MS-B86bl run on Cd5Hg3Se4Te4 (Pm), P substituting for Te (site 1 of 4), 1 in 8 (remark: doubtful: it includes the strain energy of another functional's geometry) finished: substitution energy = 1.7 eV
PET-MAD-S 1.6 (machine-learned potential) run on rhombohedral ScCaSe2 (R-3m, rhombohedral), (11-20)-oriented surface, 7.9 Å thick layer finished: surface energy = 0.9 J/m²
PET-MAD-S 1.6 (machine-learned potential) run on orthorhombic GaAlZn4Ag2Se8 (Amm2, orthorhombic) finished: transverse speed of sound in a polycrystal = 2.075 km/s, elastic Debye temperature = 241.0 K
r2SCAN meta-GGA run on RhB (P63/mmc), neutral B vacancy, 32-atom cell finished: mean outward shift of the defect site's first shell of neighbours = -0.018 Å, largest shift of a host atom = 0.151 Å
PET-MAD-S 1.6 (machine-learned potential) run on cubic Ru3Ta (Pm-3m, cubic) finished: volume = 15 Å³ per atom
HSE06 hybrid DFT run on Ga3Al2P5 (C2), Sb substituting for P (site 3 of 3), 1 in 15 finished: substitution energy = 1.1 eV
r2SCAN meta-GGA run on tetragonal AuPd2Ca3 (P4/mmm, tetragonal), (110)-oriented surface, 7.4 Å thick layer finished: density of states within about 0.2 eV of the Fermi level = 0.296 states/eV per atom
r2SCAN meta-GGA run on tetragonal ZrScS (P4/nmm, tetragonal), (100)-oriented surface, 3.6 Å thick layer finished: work function = 3.2 eV
DD-RSH-CAM run on chalcopyrite CdSiAs2 finished: calculated widest gap near the Fermi level = 1.420 eV, calculated gap between filled and empty levels = 1.420 eV [measured: band gap = 1.55 eV (chalcopyrite)]
BEEF-vdW run on tetragonal PdIr8 (I4/mmm, tetragonal), (001)-oriented surface, 3.8 Å thick layer finished: density of states within about 0.2 eV of the Fermi level = 1.939 states/eV per atom
PBEsol+SOC run on CoC4N2H4Cl2, arsenic substitutional on carbon in a sheet, 1/8 substitution finished: net spin moment of the cell = 1 μB, largest spin moment on one atom = 1.043 μB, largest orbital moment on one atom, in size = 0.043 μB
r2SCAN meta-GGA run on Ca2Zn2As3 (P-1), neutral Ca vacancy (6-fold site), 28-atom cell finished: mean outward shift of the defect site's first shell of neighbours = -0.003 Å, largest shift of a host atom = 0.159 Å
vdW-DF run on tetragonal GaLa5Se4 (I4/m, tetragonal) finished: calculated band gap = 0.0 eV
rev-vdW-DF2 run on rhombohedral Ti2CSb (R-3m, rhombohedral), (11-20)-oriented surface, 8.0 Å thick layer finished: density of states within about 0.2 eV of the Fermi level = 0.759 states/eV per atom
r2SCAN meta-GGA run on monoclinic ZrSc5Sb6 (C2/m, monoclinic), (010)-oriented surface, 18.4 Å thick layer finished: mean distance to the nearest neighbour = 2.898 Å, distance between the film's outermost nuclei = 16.94 Å, shortest distance between two atoms = 2.799 Å
HSE06 hybrid DFT run on orthorhombic WUB4 (Cmmm, orthorhombic), neutral oxygen interstitial, relative to the pure elements, supercell of 24 atoms (remark: doubtful: it includes the strain energy of another functional's geometry) finished: defect formation energy = 0.1 eV